{"formula": "hexagonal LiHg3", "sg": "P6_3/mmc, #194", "xc": "DFT-PBEsol", "resistivity ρ at 300 K [μΩ·cm]": 16.6}
{"formula": "hexagonal Re3Ni", "sg": "P6_3/mmc, #194", "xc": "DFT-PBEsol", "resistivity ρ at 300 K [μΩ·cm]": 8.9}